formula	symmetry	case	functional	remark	substitution energy [eV]
Se4 V5	#87	substitutional Zr impurity at the vanadium site (12-fold site), substitution level 1/15	r²SCAN	-	0.3
CuSiO3	Pmma	Ca substituting for Cu, 1 in 8	rVV10	not the ground state	-5.1
monoclinic Y2O3	C2/m	H substituting for O (site 5 of 5), 1 in 18	r2SCAN+D3(BJ)	doubtful: it includes the strain energy of another functional's geometry	6.4
Zr2AgIn	I4/mmm	Mg substituting for In, 1 in 8	r²SCAN	-	1.1
Au2 Bi1 In1	#59	substitutional Pb impurity at the In site, substitution level 1/8	HSE06	-	0.4
Sb1 Y1 Zr1	#139	substitutional Bi impurity at the Sb site, substitution level 1/10	PBEsol	-	0.7
Cl2 H8 N4 Zn1	#12	substitutional Br impurity at the Cl site, substitution level 1/6	LDA	doubtful: it includes the strain energy of another functional's geometry	0.3
Ca1 P4 Y2 Zr1	#10	substitutional Ti impurity at the Zr site, substitution level 1/4	HSE06	doubtful: it includes the strain energy of another functional's geometry	1.4
Be1 P2	#15	substitutional Rh impurity at the P site (site 1 of 5), substitution level 1/16	HSE06	-	1.1
monoclinic Ba2BiSbO6	-	substitutional Zn impurity at the Bi site, substitution level 1/4	HSE06	doubtful: it includes the strain energy of another functional's geometry	0.4
Ca1 Ir4 Y1	#216	substitutional Sr impurity at the Y site, substitution level 1/4	PBEsol	-	1.7
I1 O1 Rb3	#221	substitutional Se impurity at the I site, substitution level 1/8	PBEsol	-	0.9